Within r2SCAN, the H interstitial in beta-Ga2O3 (C2/m) (charge +1, Cs symmetry, atom: the defect's H, with 1 O as neighbours) is found to have a distance H···O (to the nearest acceptor that the O-H faces) of 1.42 Å, a distance O···O (to the nearest acceptor that the O-H faces) of 2.48 Å and an angle O-H···O (to the nearest acceptor that the O-H faces) of 180 degrees.

Within HSE06 at r2SCAN's lattice, N on O's site next to interstitial H in monoclinic HfO2 (P21/c) (charge 0, at a 3-fold site of O, C1 symmetry) is found to have a distance H···O (to the nearest acceptor that the defect's H faces) of 2.127 Å and a bond length N-H (at the defect) of 1.023 Å.

Within r2SCAN, As at the Si position complexed with the H interstitial in α-quartz SiO2 (P3_221) (charge 0, C1 symmetry, atom: the defect's H, with 1 O as neighbours) is found to have a distance H···O (to the nearest acceptor that the O-H faces) of 1.74 Å, a distance O···O (to the nearest acceptor that the O-H faces) of 2.69 Å and an angle O-H···O (to the nearest acceptor that the O-H faces) of 164 degrees.

The H interstitial complexed with the O self-interstitial in ZnGaInO4 (P2/m) (ordered rows of Ga and Zn, defect charge -1, C1 (pseudo-Cs) symmetry) was studied in RPBE at r2SCAN's lattice (remark: the defect has a further local mode, which wasn't calculated), where its distance H···O (to the nearest acceptor that the defect's H faces) equals 1.979 Å and its bond length O-H (at the defect) equals 0.965 Å.